Computed values

Compound; Case; Functional; ¹³C Fermi contact term a [MHz]; ¹³C anisotropic hyperfine parameter b (A∥ = a + 2b) [MHz]; Spin-up minus spin-down electron count in the atom's Voronoi cell [electrons]
4H-SiC; nearest-neighbor F(C)–V(Si) pair, 4H polytype, charge +1, spin 1, on the hexagonal site of Si and the quasi-cubic site of C, about Cs symmetry, nucleus: C with 3 Si at 1.83 Å, with the most spin, mean of 3 alike; DD-PBE0 on HSE06 geometries; 63.1; 22.6; 0.520